DFT results

We ran r2SCAN+SOC on a neutral Ir-on-Mg antisite defect (Ir_Mg) in Ag1 Cu1 Ir1 Mg3 Y3 (space group P3) (vs. pure elements, 27 atoms/cell) (remark: doubtful: it includes the strain energy of another functional's geometry) and found that its defect formation energy is -0.28 eV. When a Ti dopant on a W site (Ti_W) in C5 Hf1 Nb3 W1 (space group R3m) (on 1 of 4 sublattice sites) is calculated with HSE06, the energy of substitution is -3.12 eV. When a neutral Pt-on-Pd antisite in ScPt5Pd2 (space group I4/mmm) (32-atom cell, from the pure elements) is calculated with SOGGA (remark: doubtful: it includes the strain energy of another functional's geometry), the defect formation energy is 0.00 eV. We ran rev-vdW-DF2 on an I dopant on an At site (I_At) in At1 Br1 Ge1 (space group P3m1) (on 1 of 9 sublattice sites) and found that its energy of substitution is -0.37 eV. We ran HSE06 on the (110) facet of yttrium hexaboride (space group Pm-3m) (d_slab = 8.6 Å) (remark: doubtful: it includes the strain energy of another functional's geometry) and found that its specific surface energy is 2.98 J m-2. We ran HISS on a neutral H interstitial (H_i) in O3-type sodium titanium disulfide (simulation box of 28 atoms) and found that its N(E) within ~0.4 eV of EF is 0.168 states/eV per atom. We ran PBEsol on Ag2 Al1 Pd2 (space group I4/mmm) and found that its elastic modulus C33 is 177.2 GPa, its elastic modulus C44 is 71.99 GPa, its ν_VRH is 0.345, its polycrystalline longitudinal sound velocity is 4.643 km s⁻¹, its transverse elastic wave velocity in the polycrystal is 2.256 km s⁻¹ and its elastic Debye temperature θD is 305.1 K. When the (001) facet of lead(IV) sulfide (space group Pnnm) (d_slab = 10.9 Å) is calculated with HSE06, the ionization potential is 4.53 eV. When a neutral At vacancy defect (Vac_At) (2-fold site) in At4 Hf1 (space group P-1) (simulation box of 30 atoms) is calculated with rVV10, the net spin magnetisation per cell is 1 μB and the max. atomic spin moment ms is 0.286 μB. We ran PBEsol on Hf2Zr6ON (space group Fm-3m) and found that its volume is 18.1 Å^3/atom. When a neutral Na vacancy defect (Vac_Na) in As1 Na1 S2 (space group Cc) (vs. pure elements, 32 atoms/cell) is calculated with PBEsol, the defect formation energy is 3.47 eV. We ran PBEsol on Am1 F2 O2 Rb1 (space group R-3m) and found that its minimum optical phonon frequency ω_min at the Γ point (imaginary modes negative) is 85.78 1/cm.